Q: What does DFT-HSE06 give for LiRhSe2 (P-3m1, No. 164)?
A: The computed band gap is 1.4 eV.

Q: What does MACE-MPA-0 (machine-learned potential) give for Sr4BaO5 (I4/m)?
A: The lowest optical phonon at the zone centre (negative if imaginary) is 97.26 cm⁻¹.